RPBE//rev-vdW-DF2 run on HCOOH* → COOH* + H* on acac-precovered Ir(211) (1.6 acac/nm²), 1.82 nm² cell, acac: acetylacetonate (remark: not checked against measurements; the layer rearranges into a lower form than its reference; the layer has a lower arrangement that the search missed; the search may have missed a lower arrangement of the layer) finished: reaction energy for separately adsorbed reactants and products = -1.22 eV
r2SCAN+rVV10//rev-vdW-DF2 run on Al(Me-amd)(C₂H₅)₂* → Al(C₂H₅)₂* + Me-amd* on Al/Ru-terminated RuAl(110), Me-amd: N,N'-dimethylacetamidinate (remark: this method puts whole depositions too far uphill; the slab's lower magnetic state isn't used) finished: reaction energy for separately adsorbed reactants and products = 0.08 eV